DFT results

Ca2HfSnO6 (space group P2_1/c)
functional: DFT (LDA)
mean electron mass: 0.66 electron masses

Sc2InGaN4 (space group Pmm2)
functional: rev-vdW-DF2
mean electron mass: 0.49 electron masses

NaBi4O6I (space group P6/mmm)
functional: RPBE
mean electron mass: 0.31 electron masses

Cd4HgZnSe3Te3 (space group Cm)
functional: AM05
remark: doubtful: the gap is so narrow that the bands may be inverted
mean electron mass: 0.04 electron masses